GGA-PBE gives δ-TiH<sub>2</sub> (-2.25% biaxial strain parallel to (110), zero out-of-plane strain) a lowest zone-center optical phonon frequency (negative if imaginary) of 1138 cm^-1.
PET-OMat-S (machine-learned potential) gives ScAlN2 (R3m) (on the lattice of GaAlN2) a lowest zone-center optical phonon frequency (negative if imaginary) of 156.8 cm^-1.
PET-MAD-S 1.6 (machine-learned potential) gives SnGeO<sub>4</sub> (Cmmm) a lowest zone-center optical phonon frequency (negative if imaginary) of 136.2 cm^-1.
PET-MAD-S 1.6 (machine-learned potential) gives fluorite-type PtGa<sub>2</sub> (Fm-3m) a lowest zone-center optical phonon frequency (negative if imaginary) of 157.8 cm^-1.
GGA-PBE gives tetragonal perovskite PbTiO<sub>3</sub> (+0.8% (001) biaxial strain) (remark: doubtful: it relaxed to a cell whose proportions differ from the given one's by over 8%) a lowest zone-center optical phonon frequency (negative if imaginary) of 96.71 cm^-1.
PET-OMat-S (machine-learned potential) predicts that Zr<sub>3</sub>Ta<sub>3</sub>In<sub>4</sub> (Amm2) has a lowest zone-center optical phonon frequency (negative if imaginary) of 50.24 cm^-1.
revPBE gives Al2NP (R3m) a lowest zone-center optical phonon frequency (negative if imaginary) of 151.7 cm^-1.
PET-MAD-S 1.6 (machine-learned potential) predicts that SnSi<sub>3</sub>C<sub>4</sub> (P-43m) ([111] axis strained uniaxially by -0.5%) has a lowest zone-center optical phonon frequency (negative if imaginary) of 232.2 cm^-1.
WC predicts that hexagonal GaP has a lowest zone-center optical phonon frequency (negative if imaginary) of 72.15 cm^-1.
GGA-PBEsol predicts that ZrZn<sub>2</sub>Al (P4/mmm) has a lowest zone-center optical phonon frequency (negative if imaginary) of 128.4 cm^-1.
GGA-PBEsol gives fluorite-type LuH2 (Fm-3m) a lowest zone-center optical phonon frequency (negative if imaginary) of 1001 cm^-1.
MACE-MPA-0 (machine-learned potential) predicts that Cd<sub>2</sub>InO (Cmcm) has a lowest zone-center optical phonon frequency (negative if imaginary) of 10.56 cm^-1.
GGA-PBE predicts that La3YN (Pm-3m) has a lowest zone-center optical phonon frequency (negative if imaginary) of 82.24 cm^-1.
SevenNet-0 (machine-learned potential) predicts that Nb<sub>2</sub>CrFe (P4/mmm) has a lowest zone-center optical phonon frequency (negative if imaginary) of 108.5 cm^-1.
PET-OMAD-S (machine-learned potential) gives β-tridymite SiO<sub>2</sub> (P6<sub>3</sub>/mmc) ([0001] axis strained uniaxially by +1.6%) a lowest zone-center optical phonon frequency (negative if imaginary) of -85.55 cm^-1.
PET-OMat-S (machine-learned potential) gives Co<sub>3</sub>PtGeSi<sub>3</sub> (R3) a lowest zone-center optical phonon frequency (negative if imaginary) of 90.71 cm^-1.